- Mg8PSe7 in Imma, middle pair: HSE06 hybrid DFT shortest P–P distance 5.144 Å